Simulation summary

Hf2MoSiC4 (P3m1), +2.25% uniaxial strain along [1-100] / PBEsol (remark: doubtful: the cells may differ in a second way, such as a distortion that only some of them made, so their differences needn't come from the stated change) / frequency of the lowest Γ-point optical mode (negative values denote imaginary frequencies): 29.47 cm-1
MgMn₂Hg₂Te₅ (#44), with the lattice vectors of MgCd₂Hg₂Te₅ / MACE-MPA-0 (machine-learned potential) / frequency of the lowest Γ-point optical mode (negative values denote imaginary frequencies): 25.58 cm-1
Ru₃Zn (#123) / PBEsol / frequency of the lowest Γ-point optical mode (negative values denote imaginary frequencies): 148.4 cm-1
WNbZrSnS₈ (#2) / GFN1-xTB (tight binding) / frequency of the lowest Γ-point optical mode (negative values denote imaginary frequencies): -41.27 cm-1
NaMgCuF₆ (#149) / SevenNet-l3i5 (machine-learned potential) / frequency of the lowest Γ-point optical mode (negative values denote imaginary frequencies): 124.7 cm-1
Rb₂LaScS₄ (#164), with the lattice vectors of Rb₂YScS₄ / PBEsol / frequency of the lowest Γ-point optical mode (negative values denote imaginary frequencies): 53.44 cm-1 / one-third of the trace of the high-frequency dielectric tensor: 5.631 / long-wavelength index of refraction (isotropic average): 2.373 / n_e − n_o: -0.299
Mo₆N (#162) / HSE06 / frequency of the lowest Γ-point optical mode (negative values denote imaginary frequencies): 98.54 cm-1
Ba₃SiS₄O (#160) / PBEsol / frequency of the lowest Γ-point optical mode (negative values denote imaginary frequencies): 28.05 cm-1 / one-third of the trace of the high-frequency dielectric tensor: 4.716 / long-wavelength index of refraction (isotropic average): 2.172 / n_e − n_o: -0.162
Sc2ZrN3 (Immm), -1% uniaxial strain along [010] / HSE06 / frequency of the lowest Γ-point optical mode (negative values denote imaginary frequencies): 218.6 cm-1
WCo₃Si₄ (#146) / PBEsol / frequency of the lowest Γ-point optical mode (negative values denote imaginary frequencies): 129.5 cm-1
Ta6NiPt3 (Amm2) / PBEsol / frequency of the lowest Γ-point optical mode (negative values denote imaginary frequencies): 21.43 cm-1
CdNbPt₂ (#123) / r2SCAN / frequency of the lowest Γ-point optical mode (negative values denote imaginary frequencies): 83.72 cm-1
BaSrMgAs2 (Cmc21) / PET-OMAD-S+D3(BJ) (machine-learned potential) / frequency of the lowest Γ-point optical mode (negative values denote imaginary frequencies): 67.16 cm-1 / mean κ_lat (T = 300 K): 2.183 W/m-K / lattice thermal conductivity (κ_xx + κ_yy + κ_zz)/3 at 300 K with one isotope per element: 2.193 W/m-K
CdPd₂Cu (#225), with the lattice vectors of ZnPd₂Cu / MACE-MPA-0 (machine-learned potential) / frequency of the lowest Γ-point optical mode (negative values denote imaginary frequencies): 171.8 cm-1
ordered Li₀.₅Rb₀.₅NaS (#99) / SOGGA11 / frequency of the lowest Γ-point optical mode (negative values denote imaginary frequencies): -413.8 cm-1 / one-third of the trace of the high-frequency dielectric tensor: 4.006 / long-wavelength index of refraction (isotropic average): 2.002 / n_e − n_o: -0.134
LiScC (F-43m) / PBEsol / frequency of the lowest Γ-point optical mode (negative values denote imaginary frequencies): 463.1 cm-1 / n_e − n_o: 0.000
CaRh₂C₂ (#70) / PBEsol / frequency of the lowest Γ-point optical mode (negative values denote imaginary frequencies): 106.4 cm-1 / electron-phonon coupling constant λ: 0.961 / electron mean free path (EMFP) at 300 K: 2.025 nm
ordered Hf₀.₅Zr₀.₅RuSn (#115) / PBEsol / frequency of the lowest Γ-point optical mode (negative values denote imaginary frequencies): 47.05 cm-1
ordered Hg₀.₂₅Zn₀.₇₅S₀.₅Se₀.₅ (#6), +1% uniaxial strain parallel to [100] / PBEsol / frequency of the lowest Γ-point optical mode (negative values denote imaginary frequencies): 32.00 cm-1
LaThN₂I (#11), under 1 GPa / MACE-MPA-0 (machine-learned potential) / frequency of the lowest Γ-point optical mode (negative values denote imaginary frequencies): 39.11 cm-1
CaLaIrCu (P3m1) / PET-OMat-S (machine-learned potential) / frequency of the lowest Γ-point optical mode (negative values denote imaginary frequencies): 75.32 cm-1
La₂RhNiB₂N₂ (#115) / PBEsol / frequency of the lowest Γ-point optical mode (negative values denote imaginary frequencies): 113.9 cm-1 / ab-plane electron-phonon resistivity at 300 K: 21.13 micro-ohm cm / c-axis resistivity due to electron-phonon scattering at 300 K: 15.62 micro-ohm cm / electron-phonon coupling constant λ: 0.336 / electron mean free path (EMFP) at 300 K: 9.373 nm
3C-carborundum (#216), +4.5% biaxial strain parallel to (111) / r2SCAN / frequency of the lowest Γ-point optical mode (negative values denote imaginary frequencies): 701.3 cm-1
CsTlY₂Se₄ (#187) / r2SCAN / frequency of the lowest Γ-point optical mode (negative values denote imaginary frequencies): 35.60 cm-1 / mean κ_lat (T = 300 K): 1.596 W/m-K / κ_ph(300 K) perpendicular to the c axis: 2.005 W/m-K / κ_L along the c axis at 300 K: 0.779 W/m-K / lattice thermal conductivity (κ_xx + κ_yy + κ_zz)/3 at 300 K with one isotope per element: 1.606 W/m-K